Computed values

intermetallic Nd₅NiBi₂ (Pbam)
functional: r2SCAN
remark: 4f moments left out; the magnetic order is undecided
largest site-resolved magnetic moment: 0.13 Bohr magnetons
μ_0M_s: 0.02 T
abs(P(E_F)): 24 %
energetic preference for ferromagnetism over the lowest-lying alternative ordering: 2 meV per magnetic atom